Calculated properties

crystal  system  theory  remark  result
fluorinated anatase TiO2(001), with 4.7 terminal F per nm²  recoil ejection of O from the surface, outward normal impulse on the oxygen atom, bound to the surface via 3 titanium neighbors and recessed 1.90 Å from the highest atom, 1.28 nm² simulation cell at 0 K  r2SCAN molecular dynamics  not checked against measurements  outward kinetic energy of the emitted oxygen atom far from the surface, estimated for a recoil of 13.44 eV 0.24 eV; outward kinetic energy of the emitted oxygen atom far from the surface, estimated for a recoil of 15.46 eV 3.40 eV
β-Si3N4  Tc_Si, M_tot = 1 μ_B at q = -2, M_tot = 0 μ_B at q = -3, metastable state at q = -3  DD-r2SCAN + one-dimensional multiphonon theory with HSE06 coupling  one charge is never the lowest (negative U); a lower electronic state was found; the repulsion is overstated; such values missed their lab check badly, and real capture can be far faster  electron capture cross section by direct multiphonon emission at 300 K for the defect in charge state -2 8.6e-20 cm²
zinc blende Si0.5Ge0.5  V_Ge–H_i complex, atomically ordered alloy, net magnetization 1 μB/cell (q = 0), 0 μB/cell (q = -1)  HSE06 hybrid DFT  the same atoms are lower as another defect; the spin is unsure  transition level ε(0/−1) measured from the VBM 0.45 eV; transition level ε(0/−1) measured down from the CBM 0.64 eV
Re_4/α-cristobalite SiO2(101) with 4.9 single Si–OH groups per nm²  unreacted with the surface  HSE06+D3(BJ)//r2SCAN+rVV10  the same calculation in r2SCAN+rVV10 missed its lab check; may include a change of the surface itself; rests on an intact structure that is metastable against reacting with the surface; the flat form isn't level  energy of the heaped or upright form relative to the flat-lying form -0.30 eV
an O vacancy with added H near the interface of amorphous HfO2 on amorphous Al2O3  0.9 Å into the amorphous HfO2 from interface 1  HISS  one site in one model; a metastable level in HSE06; the glass itself may hold the carrier; includes a wider rearrangement of the stack; the same calculation in HSE06 missed its lab check  +1/0 trap level above the valence band edge of amorphous HfO2 5.61 eV
Re lattice diffusion in face-centred cubic Rh  -  r2SCAN meta-GGA  this method missed its lab check  E(substitutional Re) − E(most stable Re state there) 0.00 eV
4H-polytype SiC(0001) with every topmost Si atom bearing one OH  ordered monolayer of the aminosilane C11H19NSi (O-H* + R-SiMe2(NMe2) → O-SiMe2R* + HNMe2, R = benzyl), 1-molecule cell, 2.04 molecules/nm²  r2SCAN+rVV10 on rev-vdW-DF2 geometries  this kind of calculation missed its lab check; on the hexagonally stacked one of this polytype's two terraces; such changes were mostly too negative; the uncoated slab has two close forms, which differ in work function  coating-induced vacuum level shift without band bending 0.30 eV
gaseous InCl2Br  name: bromodichloroindium  G0W0@ωB97X-D3(BJ)//ωB97X-D3(BJ)  not checked against measurements  IE of occupied level 8, numbered from the top with degenerate levels merged 24.2 eV; IE of occupied level 9, numbered from the top with degenerate levels merged 24.5 eV; IE of occupied level 10, numbered from the top with degenerate levels merged 25.0 eV; IE of occupied level 11, numbered from the top with degenerate levels merged 26.6 eV; IE of occupied level 12, numbered from the top with degenerate levels merged 26.6 eV; IE of occupied level 13, numbered from the top with degenerate levels merged 26.8 eV
monoclinic ZrO2  Cl_O–Y_Zr complex, charge 0, on the O site with 3 Zr at 2.05 to 2.16 Å, atom: Y with 6 O at 2.17 to 2.35 Å and 1 Cl at 2.69 Å, part of the defect  HSE06 ΔSCF on r2SCAN geometries  such values missed their lab check, which had only other elements  Y 3d BE shift referenced to the yttrium-on-zirconium defect with charge -1 0.51 eV
Pbcn-phase HfO2 supercell with substitutional doping of 6.25 Al per 100 cations and 3.12 H per 100 anions  zero stress, one Hf30Al2O62H2 special quasirandom structure (SQS)  r2SCAN+rVV10  -  effective coordination number (ECN) of Al 4.9; mean interatomic distance from Al to its bonded neighbors 1.888 Å; effective coordination number (ECN) of Hf 5.8; mean interatomic distance from Hf to its bonded neighbors 2.077 Å; effective coordination number (ECN) of O 2.9; mean interatomic distance from O to its bonded neighbors 2.062 Å
SiH3Cl* → SiH3* + Cl* step on Ni/Si-terminated NiSi(111) carrying 1.9 preadsorbed acetylacetonate (acac) ligands per nm²  1.54 nm² cell, acac: acetylacetonate  harmonic transition-state theory on optB88-vdW//rev-vdW-DF2  the same calculation in rev-vdW-DF2 missed its lab check on clean surfaces' barriers; getting through the layer probably has a higher barrier  log10(k_1/s⁻¹), forward step, T = 200 °C 8.1; log10(k_1/s⁻¹), forward step, T = 300 °C 8.6; log10(k_1/s⁻¹), forward step, T = 400 °C 9.0; log10 of the reverse rate constant in s⁻¹ at 300 °C, per site at unit coverages -0.2; log10 of the probability of reaction per impinging gas molecule at 300 °C, provided the layer does not block it -2.3
Ru monomer at a close-packed step on V(110)  -  r2SCAN+rVV10  this method missed its lab check on metal adatoms  atomic adsorption energy at the ascending step edge, relative to the free atom (negative if bound) -7.100 eV